Simulation summary

IrCuO4 (I41md, no. 109), neutral O vacancy (VO) (next to 1 Cu and 2 Ir), 24-atom cell; r2SCAN; near-Fermi-level density of states (DOS, window half-width ≈ 0.4 eV): 0.592 states/eV per atom
Zr4Bi3 (I-43d, no. 220), Sb replacing Bi (SbBi), 1 in 12; PBEsol; near-Fermi-level density of states (DOS, window half-width ≈ 0.4 eV): 0.771 states/eV per atom
CoAg2Al2 (Fmmm, no. 69); LDA; near-Fermi-level density of states (DOS, window half-width ≈ 0.4 eV): 0.831 states/eV per atom; spin polarization near E_F: -55.67 %; largest local spin magnetic moment μ_spin: 1.609 Bohr magnetons
AuCu3 (P63/mmc, no. 194); optB88-vdW; near-Fermi-level density of states (DOS, window half-width ≈ 0.4 eV): 0.318 states/eV per atom
Cs2HgF5 (P4/mmm, no. 123), neutral F vacancy (VF) (6-fold site), 32-atom cell; HSE12s; near-Fermi-level density of states (DOS, window half-width ≈ 0.4 eV): 0.360 states/eV per atom
Sc4Ru7Ge6 (Im-3m); PBEsol; near-Fermi-level density of states (DOS, window half-width ≈ 0.4 eV): 0.742 states/eV per atom
Ta3MoAsP3 (Amm2), V substituting for Mo, 25% V; PBEsol; near-Fermi-level density of states (DOS, window half-width ≈ 0.4 eV): 0.310 states/eV per atom
Ta2Si (ditantalum silicide) (Pnma, no. 62), Co replacing Ta (CoTa) (10-fold site), 1 in 16; PBEsol+SOC; near-Fermi-level density of states (DOS, window half-width ≈ 0.4 eV): 0.486 states/eV per atom; net μ_spin per cell: 1.207 Bohr magnetons; largest local spin magnetic moment μ_spin: 0.877 Bohr magnetons; maximum absolute m_orb over all atomic sites: 0.079 Bohr magnetons
Hf2PdNiSi4 (Pm, no. 6), Sb replacing Si (SbSi) (site 4 of 4), 1 in 16; r2SCAN; near-Fermi-level density of states (DOS, window half-width ≈ 0.4 eV): 0.448 states/eV per atom
Sc2Zr2BiAs (I4mm, no. 107), P replacing Bi (PBi), 1 in 5; r2SCAN; near-Fermi-level density of states (DOS, window half-width ≈ 0.4 eV): 0.811 states/eV per atom
W7Co6 (R-3m, no. 166); vdW-DF3-opt1; near-Fermi-level density of states (DOS, window half-width ≈ 0.4 eV): 0.900 states/eV per atom
D022 niobium trialuminide, Ag replacing Al (AgAl) (site 1 of 2), 1 in 27; r²SCAN+SOC; near-Fermi-level density of states (DOS, window half-width ≈ 0.4 eV): 0.258 states/eV per atom
NbMnRu2 (C2/m, no. 12); PBEsol; near-Fermi-level density of states (DOS, window half-width ≈ 0.4 eV): 0.664 states/eV per atom; spin polarization near E_F: 24.16 %; largest local spin magnetic moment μ_spin: 3.279 Bohr magnetons
TiIr2In (I4/mmm, no. 139), Hf replacing Ti (HfTi), 20% Hf; PBEsol; near-Fermi-level density of states (DOS, window half-width ≈ 0.4 eV): 0.306 states/eV per atom
Fe2Co3Pt4 (C2/m); r2SCAN; near-Fermi-level density of states (DOS, window half-width ≈ 0.4 eV): 0.562 states/eV per atom; spin polarization near E_F: -52.70 %; Voigt–Reuss–Hill shear modulus: 84.18 GPa; aggregate Young's modulus Y (VRH): 223.3 GPa; largest local spin magnetic moment μ_spin: 3.327 Bohr magnetons; Poisson's ratio (Voigt–Reuss–Hill average): 0.326
La2AgCu4Ge3 (P-4m2), neutral La vacancy, 30-atom cell; HSEsol; near-Fermi-level density of states (DOS, window half-width ≈ 0.4 eV): 0.306 states/eV per atom
TiIrGe (P-6m2, no. 187); r2SCAN; near-Fermi-level density of states (DOS, window half-width ≈ 0.4 eV): 0.630 states/eV per atom; Voigt–Reuss–Hill shear modulus: 84.95 GPa; aggregate Young's modulus Y (VRH): 224.4 GPa; elastic stiffness constant C11: 387.6 GPa; elastic stiffness constant C12: 232.8 GPa; elastic stiffness constant C13: 79.11 GPa
NbW3Se4Te4 (P3m1, no. 156); optB88-vdW (remark: doubtful); near-Fermi-level density of states (DOS, window half-width ≈ 0.4 eV): 0.270 states/eV per atom
δ1-molybdenum mononitride, Sb replacing Mo (SbMo), 5.56% Sb; r²SCAN+SOC; near-Fermi-level density of states (DOS, window half-width ≈ 0.4 eV): 0.524 states/eV per atom
Sr2CaCr3Ni3P6 (F222, no. 22); WC; near-Fermi-level density of states (DOS, window half-width ≈ 0.4 eV): 0.648 states/eV per atom
Sc4BiSb2 (I-42d, no. 122); LDA; near-Fermi-level density of states (DOS, window half-width ≈ 0.4 eV): 0.981 states/eV per atom
AuAgCu2 (P4/mmm), neutral Au vacancy, 32-atom cell; vdW-DF-cx; near-Fermi-level density of states (DOS, window half-width ≈ 0.4 eV): 0.282 states/eV per atom
BaIrPtGa2 (P4/nmm, no. 129), neutral Pt-on-Ir antisite (PtIr), 30-atom cell; LDA; near-Fermi-level density of states (DOS, window half-width ≈ 0.4 eV): 0.445 states/eV per atom
HfTi3Cu2 (P4mm); optB88-vdW; near-Fermi-level density of states (DOS, window half-width ≈ 0.4 eV): 0.818 states/eV per atom